Computed values

## zirconium germanate (#125), In-on-Ge substitution, 1 of 4 replaced
DFT (LDA) results
net magnetic moment of the simulation cell (spin only): 1 Bohr magnetons
largest atomic spin magnetic moment: 0.125 Bohr magnetons

## InGaSe2 (Cm), sheet, 2 layers
DFT (LDA) results
harmonic mean of the directional hole effective masses: 2.188 m_e

## titanium monosilicide (010) surface (#65), thickness t = 8.4 Å
r²SCAN+rVV10 results
calculated electronic band gap: 0.00 eV
observed: bulk TiSi (Pnma): band gap 0 eV (metallic, no gap)

## tantalum niobium nitride TaNb2N3 (#31)
DFT-PBE results
density of electronic states g(E) within roughly 0.4 eV on either side of the Fermi level: 0.104 states/eV per atom

## Sc2InN3 (I4/mmm), Si substituting for N (next to 4 In and 2 Sc), 1 in 15
DFT-PBEsol results
calculated electronic gap between occupied and empty levels: 0.000 eV

## gadolinium dicarbide (110) surface (#139), thickness t = 7.8 Å
r²SCAN+rVV10 results
remark: not the ground state
density of electronic states g(E) within roughly 0.2 eV on either side of the Fermi level: 0.273 states/eV per atom
DOS spin polarization near E_F: -1.88 %
largest atomic spin magnetic moment: 6.791 Bohr magnetons

## GeSb2Se2Te2 (R-3m), (10-11) surface, 11.0 Å film
PET-OMAD-S (machine-learned potential) results
specific surface energy: 0.26 J/m2

## WMoO6 (Pm), sheet, 1 layer
vdW-DF results
calculated electronic band gap: 1.17 eV

## Fe2PCl (#99)
DFT (LDA) results
remark: doubtful
density of electronic states g(E) within roughly 0.2 eV on either side of the Fermi level: 0.716 states/eV per atom
average Fermi velocity: 2.477 10⁵ m/s

## GaAl2PAs2 (#119)
DFT-r2SCAN results
harmonic mean of the directional hole effective masses: 0.243 m_e

## Nb2CN (11-20) surface (#187), thickness t = 8.9 Å
optB88-vdW results
work function φ: 4.35 eV

## cobalt tungsten phosphide CoWP (#62), (001)-oriented surface, thickness t = 13.4 Å
DFT-r2SCAN results
work function φ: 4.33 eV

## RbAuBr3 (C2/m)
DFT-PBEsol results
crystal density: 5.358 g/cm^3
mean nearest-neighbour distance: 2.665 angstrom
a: 12.71 angstrom
unit-cell edge length b: 7.343 angstrom
c lattice constant: 7.966 angstrom
∠(a, c) of the conventional cell: 119.5 °

## gallium tantalate (110) surface (#141), thickness t = 9.1 Å
DFT-PBEsol results
specific surface energy: 0.98 J/m2

## NbHf3O8 (C222)
DFT-PBEsol results
a: 5.628 angstrom
unit-cell edge length b: 10.29 angstrom
c lattice constant: 5.622 angstrom
crystal density: 7.717 g/cm^3
mean nearest-neighbour distance: 2.037 angstrom
average nearest-neighbor distance around Hf (CN = 6): 2.071 angstrom

## Bi2Sb2Se3Te3, sheet
DFT-HSE06 results
calculated electronic band gap: 1.04 eV